ωB97M-V/SMD//B3LYP-D4 gives the aqueous cleavage of the Ti-N bond of Ti(NH2)3-NHTi(NH2)3 (a cluster model of a nitrogen-rich nitride of Ti) by HF2⁻ (3 further explicit waters, etchant at 1 mol/L, a path on which the metal first binds the new group) (remark: this method missed its lab check; the metal has fewer neighbors than in many solids, so may react far more easily than its film; the metal may hold too few waters; ωB97M-V's barriers on metals are below measured ones; forms with a further bridge, which can be much lower, were left out) a largest free energy barrier at 25 °C measured from the reactants or any preceding on- or off-pathway minimum of 45.5 kJ/mol and a per-bond log10 TST rate (rate in s⁻¹) for 1 M etchant at T = 25 °C of 4.8. transition-state theory on r2SCAN+rVV10 gives an adsorbed Ti monomer on the p(2×2) buckled-dimer phase of clean Si(100) (remark: this method missed its lab check on barriers; assumes that the spin changes freely along the path) a jump rate per path along the easiest diffusion direction at 25 °C of 1.5e-10 s⁻¹, a jump rate per path along the easiest diffusion direction at 100 °C of 5.8e-06 s⁻¹, a jump rate per path along the easiest diffusion direction at 250 °C of 0.97 s⁻¹ and a jump rate per path along the easiest diffusion direction at 400 °C of 780 s⁻¹. ωB97M-V/SMD//B3LYP-D4 gives the reaction in which H3PO4 cleaves the Hf–N bond of Hf(OH)3-NHHf(OH)3, a model fragment of an oxidised hafnium nitride surface, in an aqueous medium (extra explicit waters: 3, etchant: 1 M, path: new group binds to the metal first) (remark: this method missed its lab check; rough, as its top isn't a saddle; the metal has fewer neighbors than in many solids, so may react far more easily than its film; the metal may hold too few waters; ωB97M-V's barriers on metals are below measured ones; forms with a further bridge, which can be much lower, were left out) an effective activation Gibbs energy at 25 °C (maximum rise above the lowest preceding minimum, reactants included) of 67.6 kJ/mol and a per-bond log10 TST rate (rate in s⁻¹) for 1 M etchant at T = 25 °C of 1.0. r2SCAN with HSE06 band edges gives P on N's site in GaAl7N8 [Cm] (an ordered alloy, on the 2a site with 3 Al + 1 Ga neighbours at a mean 1.91 Å, in the growth that favours it most, with chemical potentials relative to the elements of -0.78 eV for P and -1.03 eV for N) (remark: an unsure finite-size correction; not checked against measurements) a formation energy at the VBM for charge state +6 of 1.56 eV, a formation energy at the VBM for charge state +5 of 2.74 eV, a formation energy at the VBM for charge state +4 of 2.56 eV and a formation energy at the VBM for charge state +3 of 2.56 eV. HSE06 + one-dimensional multiphonon theory gives lead on the hafnium site (Pb_Hf) in monoclinic hafnium oxide (N↑ − N↓ equivalent to 0 μB at q = 0 and 1 μB at q = -1) (remark: one charge is never the lowest (negative U); from an extrapolated curve; such values missed their lab check badly, and real capture can be far faster) a direct NMP electron capture cross section, 300 K, charge state 0 of 1.9e-17 cm², a direct NMP electron capture cross section, 150 K, charge state 0 of 1.2e-17 cm², a direct NMP electron capture cross section, 450 K, charge state 0 of 4.3e-17 cm², an electron capture coefficient Cn at room temperature by direct multiphonon capture, initial charge state 0 of 1.8e-10 cm³/s and a thermal activation energy of σn near 300 K, electron capture at q = 0 of 0.04 eV. HSE06 on r2SCAN geometries gives an O atom (bonded to 1 In, 1 Ga and 1 Zn; 3.56 Å from the defect) at an O vacancy holding two H (charge 0; as two H on metals; the missing O was bonded to 2 In, 1 Ga and 1 Zn; nearest metals In at 2.0 Å, Ga at 2.3 Å, In at 2.5 Å, Zn at 2.5 Å and Zn at 3.4 Å) in low-density amorphous InGaZnO4 (4.75 g/cm³) (remark: such values missed their lab check; a learned potential made the glass) a ¹⁷O quadrupolar coupling constant C_Q of 5.31 MHz. r2SCAN+rVV10 predicts that one Zr atom on free-standing monolayer h-BN with a six-atom hole (one ring) whose 6 rim atoms each carry one H (at the transition state for passing through) has a d_min(Zr–B) of 2.48 Å and an energy penalty for distorting the sheet of 2.94 eV. transition-state theory on optB88-vdW//r2SCAN+rVV10 gives the reaction HfCp(NMe2)3 → Hf(C5H5)(NMe2)2* + NMe2* (HfCp(NMe2)3 = (cyclopentadienyl)tris(dimethylamido)hafnium) at a full inhibitor layer of 1-hexyne (bound by BuCCH → C6H9* + ½ H2; 6.1 per nm²) on bare Cu(111) (1.48 nm² cell, gas at 10 Pa) (remark: not checked against measurements; a surface atom is drawn up, over an unknown barrier; from a constrained structure, not a true saddle; its electronic state is in doubt; with estimated vibrations) a log10 of the forward rate constant from the adsorbed state (s⁻¹) at 250 °C of -29.3. LAK on r2SCAN geometries gives indium-doped β-Ga2O3 (C2/m) at a doping level of 6.3×10²⁰ cm⁻³ (1.67% of the gallium sites) (neutral dopant in a periodic supercell, site coordinated by 6 O, undoped r2SCAN lattice parameters, without SOC) (remark: not checked against measurements) a VBM energy of the doped crystal relative to the pristine VBM, after alignment at the host cores of -0.006 eV, a remaining spectral weight at the top of the valence band of 99 %, an In-projected weight of the valence-band edge of 0.2 %, a doping-induced conduction band edge shift (aligned at the host cores) of 0.007 eV, a retained spectral weight at the conduction band minimum (CBM) of 100 % and a projection of the CBM state onto In of 1.5 %. optB88-vdW//rev-vdW-DF2 predicts that adsorbed atomic F on Al-terminated RuAl(100) (remark: the same calculation in rev-vdW-DF2 missed its lab check) has an Ead (negative = bound) of -5.96 eV and a formation energy (reference species: HF(g), H2(g)) of -2.17 eV. r2SCAN+rVV10//rev-vdW-DF2 predicts that the reaction Si(CH3)(N(C(CH3)(NCH3))(CH3))* → SiN(C(CH3)(NCH3))(CH3)* + CH3* on Ru(0001) (remark: the same calculation in rev-vdW-DF2 missed its lab check) has an ETS − EIS, with the adsorbed reactant as initial state of 1.28 eV. scalar-relativistic CCSD(T) gives an isolated system of one neutral strontium atom and one neutral lutetium atom (lowest-lying state found, central collision (b = 0), energy in the centre-of-mass frame) (remark: not checked against measurements) an internuclear separation at closest approach for E = 10 eV of 1.847 Å, an internuclear separation at closest approach for E = 30 eV of 1.516 Å, an internuclear separation at closest approach for E = 100 eV of 1.190 Å, an internuclear separation at closest approach for E = 300 eV of 0.932 Å and an internuclear separation at closest approach for E = 1000 eV of 0.687 Å. ωB97X-D3(BJ) gives gaseous NiOF⁺ (quintet, cation of: fluorooxonickel) (remark: a ground state's spin is unsure) a zero point energy (ZPE) of 0.076 eV. r2SCAN+rVV10 gives Pca2_1 Hf0.5Zr0.5O2:W with 6.25% W and 3.12% charge-compensating vacancies, both on the cation sublattice (zero stress, single Zr15Hf14W2O64 SQS cell, homogeneous polarization switching with polar and spacer layers interchanged) (remark: not checked against measurements; another path to the same state is lower) a switching barrier Eb of 87.8 meV per formula unit. PBE0-D3(BJ) predicts that the gas-phase reaction Zn(C2H5)(hfac) → ZnH(hfac) + C2H4 (hfac: hexafluoroacetylacetonate) has an imaginary frequency of the transition state (magnitude) of 828 1/cm, a length of the breaking C-H bond in the transition state of 1.671 Å, a length of the breaking Zn-C bond in the transition state of 2.072 Å and a forming Zn-H bond distance at the TS of 1.664 Å. harmonic transition-state theory on optB88-vdW//rev-vdW-DF2 predicts that AlF* + H* → Al* + HF* on the Mo(110) surface (remark: the same calculation in rev-vdW-DF2 missed its lab check on barriers) has a lg(kf/s⁻¹) at 200 °C, site-normalised, unit coverages of -13.0, a lg(kf/s⁻¹) at 300 °C, site-normalised, unit coverages of -8.2, a lg(kf/s⁻¹) at 400 °C, site-normalised, unit coverages of -4.9 and a log10 of the backward rate constant in site⁻¹ s⁻¹ at 300 °C and unit coverages of 12.4. ωB97M-V/SMD//B3LYP-D4 with no outer waters and a literature proton hydration energy gives the aqueous complexation equilibrium WO2Cl(OH)2(H2O)⁻ + H⁺ + Cl⁻ = WO2Cl2(OH)(H2O)⁻ + H2O (remark: not checked against measurements, and ωB97M-V/SMD's mean absolute error on binding constants is 8.1 log units) a log_10 K (25 °C) of 3.0 and a standard Gibbs free energy of reaction at 25 °C of -16.9 kJ/mol. r2SCAN+rVV10 predicts that Y in place of Hf at the 180° domain wall on (010) in polar orthorhombic (Pca21) Hf0.5Zr0.5O2 (with the tetragonal pattern reversed and the polar layers in register, which is locally Pbca, cations ordered in planes that alternate along c, charge -1, defect at (0, 0, 0) of the non-polar parent's cell, one defect per 53 Å² of wall, wall moving with oxygen crossing the cation plane) (remark: not checked against measurements) has an Eb of the pristine domain wall (same wall area) of 0.743 eV. HSE06 predicts that LaNi5P3 [Cmcm] (r²SCAN geometry, a < c < b setting) has an average Fermi velocity of 3.68 ×10⁵ m/s. transition-state theory on rev-vdW-DF2//r2SCAN+rVV10 predicts that the reaction [C2H3O2]* + Ru(tmm)(CO)3 → [C2H3O2]Ru(tmm)(CO)2* + CO (Ru(tmm)(CO)3 = tricarbonyl(trimethylenemethane)ruthenium) at a full inhibitor layer of acetic acid (bound by AcOH + OH* → C2H3O2* + H2O; 0.7 per nm²) on methylated amorphous SiO2 (a model of SiOCH), with 2.8 Si-CH3 and 1.4 OH per nm² (1.45 nm² cell, gas at 10 Pa) (remark: not checked against measurements; an unconfirmed saddle; one patch of a glass that a learned potential made; the slab may have a lower form; with estimated vibrations) has a log10 of the net rate per site in s⁻¹ at 150 °C, ignoring competing reactions of -20.2, a log10 of the net rate per site in s⁻¹ at 250 °C, ignoring competing reactions of -16.4 and a log10 of the net rate per site in s⁻¹ at 350 °C, ignoring competing reactions of -13.9. LDA gives polar orthorhombic ZrO2 (space group 29) with cation-site Er at 6.25% and compensating O vacancies on 1.56% of the O sublattice (ε_biax = -2%, (111) film, one Zr30Er2O63 SQS, monodomain, axes: 1 long, 3 along P (P = 0 in fluorite)) (remark: not checked against measurements) an e33 of -2.32 C/m², an e31 of -0.31 C/m², an e32 of -1.93 C/m², an e15 of 0.01 C/m² and an e24 of 0.86 C/m². RPBE ΔSCF on r2SCAN+rVV10 geometries gives a surface Co atom (bonded to 9 Co, and to Cl of the adsorbate; 0.1 Å above the adsorbate-free surface's top heavy atom; one of 3 alike) beside reacted AlMe2Cl (split into CH3Al (on Co), CH3 (on Co) and Cl (on Co)) on uncovered (0001) face of cobalt (adsorbate coverage of 1.19 per nm²) (remark: its lab check passed, but had no case like this; other products may be lower; about the mean of a spin-split line) a ΔBE(Co 2p3/2) vs. the substrate peak of -0.20 eV. CCSD(T)//PBE0-D3(BJ) gives the gas-phase reaction CHCCHCCF2 → CHCCHCCF + F (remark: not checked against measurements) an enthalpy change for the reaction at 298 K of 453.9 kJ/mol. PBEsol + a wind-force scattering model gives the exchange of a solute Rh atom with a neighboring Ir vacancy in Ir (iridium) [Fm-3m] (2.72 Å hop along (0, 0.5, 0.5) in fractional coordinates) (remark: the same calculation in r2SCAN missed its lab check; the calculated sign isn't robust; its sign is often wrong in transition metals) a wind effective charge–resistivity product K for current along the hop direction (negative if the atom is pushed with the electrons) of -2 μΩ cm.